r2SCAN+rVV10 predicts that monoclinic La3YSb3 (C2) has a DOS at EF with SOC of 1.09 per eV per atom.
r²SCAN gives orthorhombic YbNiIn4 (Cmcm) a DOS at EF with SOC of 0.73 per eV per atom.
r²SCAN gives Sr2Ca5Sn3N2 (Cmmm) a DOS at EF with SOC of 0.10 per eV per atom.
r²SCAN predicts that PaCoP (P-3m1) has a DOS at EF with SOC of 0.63 per eV per atom.
r²SCAN gives orthorhombic Ba3Ca2Au3 (Cmcm) a DOS at EF with SOC of 0.85 per eV per atom.
r²SCAN predicts that monoclinic TiTaNb3 (C2/m) has a DOS at EF with SOC of 1.41 per eV per atom and a cohesive energy including spin-orbit coupling of 6.23 eV per atom.
r2SCAN+rVV10 predicts that monoclinic SrCa2PuSe4 (P2/m) has a DOS at EF with SOC of 0.55 per eV per atom.
r²SCAN gives RhHg2 (P4/mmm) a DOS at EF with SOC of 0.32 per eV per atom.
r2SCAN+rVV10 gives tetragonal Ba2IrCuN (P4/mmm) a DOS at EF with SOC of 0.37 per eV per atom.
r²SCAN predicts that Co2WAl (P4/mmm) has a DOS at EF with SOC of 0.31 per eV per atom and a cohesive energy including spin-orbit coupling of 5.31 eV per atom.
r²SCAN gives monoclinic Nb2Rh5Pt5 (C2/m) a DOS at EF with SOC of 0.84 per eV per atom and a cohesive energy including spin-orbit coupling of 5.87 eV per atom.
r2SCAN+rVV10 gives tetragonal LaPd2Bi2 (P4/nmm) a DOS at EF with SOC of 0.43 per eV per atom.
r²SCAN gives monoclinic Ca6IrZn2 (P2_1/c) a DOS at EF with SOC of 0.64 per eV per atom and a cohesive energy including spin-orbit coupling of 2.61 eV per atom.
r2SCAN+rVV10 predicts that Rb4Ce3ThS8 (R-3m) has a DOS at EF with SOC of 0.58 per eV per atom.
r²SCAN gives RuRh4Pt7 (P-3m1) a DOS at EF with SOC of 1.45 per eV per atom and a cohesive energy including spin-orbit coupling of 5.26 eV per atom.
r²SCAN predicts that tetragonal EuPt2As2 (P4/nmm) has a DOS at EF with SOC of 0.84 per eV per atom.
r²SCAN gives tetragonal HfTiZn (I4mm) a DOS at EF with SOC of 0.80 per eV per atom and a cohesive energy including spin-orbit coupling of 4.23 eV per atom.
r²SCAN gives Ta6Fe5Rh (Immm) a DOS at EF with SOC of 0.63 per eV per atom and a cohesive energy including spin-orbit coupling of 6.23 eV per atom.
r²SCAN gives Ta2MnFe (Fm-3m) a DOS at EF with SOC of 0.50 per eV per atom and a cohesive energy including spin-orbit coupling of 5.80 eV per atom.
r²SCAN gives tetragonal BaMgAuSn2 (I-4m2) a DOS at EF with SOC of 0.26 per eV per atom.
r²SCAN predicts that orthorhombic Hf2MoZn2 (Cmmm) has a DOS at EF with SOC of 0.71 per eV per atom.
r²SCAN gives Pd4AgSb (C2/m) a DOS at EF with SOC of 0.41 per eV per atom.
r²SCAN predicts that tetragonal HfNbAl2 (P4/mmm) has a DOS at EF with SOC of 0.49 per eV per atom and a cohesive energy including spin-orbit coupling of 5.27 eV per atom.
r2SCAN+rVV10 gives La6SbAs3Te2 (C2/m) a DOS at EF with SOC of 0.37 per eV per atom.
r²SCAN gives monoclinic Ni5Pt6In (P2/m) a DOS at EF with SOC of 0.86 per eV per atom.
r²SCAN predicts that SrMg2AuSn (I4mm) has a DOS at EF with SOC of 0.41 per eV per atom.
r²SCAN gives tetragonal Mn2CoPt9 (P4/mmm) a DOS at EF with SOC of 0.77 per eV per atom and a cohesive energy including spin-orbit coupling of 5.15 eV per atom.
r²SCAN gives cubic MgRhIrSn (F-43m) a DOS at EF with SOC of 0.43 per eV per atom.
r²SCAN gives Ca2IrB10 (Pbam) a DOS at EF with SOC of 0.17 per eV per atom and a cohesive energy including spin-orbit coupling of 6.05 eV per atom.
r²SCAN gives hexagonal ScHfPt4Ga2 (P-6m2) a DOS at EF with SOC of 0.46 per eV per atom.
r²SCAN predicts that tetragonal Zr2TaGa2 (P4/mbm) has a DOS at EF with SOC of 0.70 per eV per atom.
r²SCAN predicts that Ag7SbSe6 (R3) has a DOS at EF with SOC of 0.07 per eV per atom.